With WC, we obtain for spinel Sn3N4 a ΔHf of 0.08 eV atom⁻¹. With PBEsol, we obtain for Ag2InSbO5 (#99) an electronic DOS in a window of about ±0.2 eV centered on the Fermi energy of 0.525 states/eV per atom.